Calculations on clean beta-phase Si3N4(0001) substrate after Si2H6 adsorption (coverage 0.67 per nm², reacted: split into SiH2 (on N and Si), H (on Si) and SiH3 (on N and Si), 1 Si-H and 1 Si-Si bonds opened) with ωB97M-V//r2SCAN+rVV10 (remark: not checked against measurements; the surface is metastable, as it has a lower form; other products may be lower) yield a reactive adsorption energy from the gas (negative if exothermic) of -6.92 eV.

With r2SCAN, we obtain for the V_Al-C_N associate in aluminum nitride (net spin moment: 0 μB for charge 0, 1 μB for charge -1, metastable defect configuration for charge 0) (remark: one charge is never the lowest (negative U); the same atoms are lower as another defect; a lower electronic state was found) a mass-weighted displacement ΔQ between the charge states (0/-1) of 0.69 amu^½ Å and a largest displacement of an atom between the charge states (0/-1) of 0.06 Å.

With PBEsol on rescaled r2SCAN geometries, we obtain for He trapped at a vacancy of Al in TiAl in P4/mmm (He next to 5 Ti and 7 Al, one Ti atom moved from its own site to a site of Al) (remark: not checked against measurements; run without spin, though r2SCAN would give the crystal moments) a binding energy of interstitial He to the vacancy (positive if they attract, without zero-point energy) of 2.09 eV and a binding energy of interstitial He to the vacancy (positive if they attract, with zero-point energy from r2SCAN) of 2.14 eV.

With PBEsol, we obtain for disorder due to antisite defects in OsAl in Pm-3m (LRO parameter η = 0.75 (η = 1 perfectly ordered, η = 0 random), spins initialized parallel) (remark: relaxed without spin) a mean size of an atom's magnetic moment of 0.01 μB and a largest size of an atom's magnetic moment of 0.93 μB.